At the r²SCAN+rVV10 level, the reaction Si-O + HF → Si-F + H-O of one molecule with one Si-O bond in low-density amorphous form of SiO₂ (one 1.61 Å bond screened for a low transition-state energy, first shell of attacked Si: 4 O, of leaving O: 2 Si at 125° from the bond, before the molecule is introduced) (remark: the glass is a bond-switching model) shows a Bader charge on Si at the site of attack of 3.26 e and a QTAIM charge of the leaving O atom of -1.62 e.